Formula, Case, Method, Remark, Result
the aqueous cleavage of the Si-H bond of SiH(CH3)2-H (a cluster model of hydrogen-rich SiC or SiCO) by water, "3 further explicit waters, in pure water, direct path with no adduct", r²SCAN-D4/SMD//B3LYP-D4, this method missed its lab check; the change with temperature is unreliable, "log10 of the Eyring rate per bond in s⁻¹ (80 °C, in pure water) -7.6; log10 of the Eyring rate per bond in s⁻¹ (160 °C, in pure water) -5.4"
SiF3-Si(SiH3)2GeH3 SiGe cluster model with its Si-Si bond oxidized by peroxyacetic acid in aqueous solution, "stepwise oxidation mechanism, 3 additional explicit waters, etchant concentration 1 mol/L", LC-ωPBE-D3(BJ)/SMD//B3LYP-D4, this method missed its lab check; the change with temperature is unreliable, "log10 of the Eyring rate per bond in s⁻¹ (80 °C, 1 mol/L of etchant) 2.5"